DFT results

compound & case & theory & remark & out-of-plane polarisation at the film centre normalised to the bulk value [%] \\
\hline
a shorted capacitor of polar (Pca21) HfO2 (001) between W(110) electrodes & 8 cation planes thick, bcc W strained to fit the film, abrupt single-domain model, polarization counted from cubic fluorite, with 1/2 O added for each outermost cation at its top interface, polarized toward the top interface & r²SCAN+rVV10 & not checked against measurements & 104 \\